Crystal; Theory; Remark; 0 K thermochemical threshold energy [eV]
formation of the AlH⁺/SH⁻ ion pair in electron collisions with free AlH(SH) molecules; r²SCAN-D4//ωB97X-D3(BJ); not checked against measurements; 8.74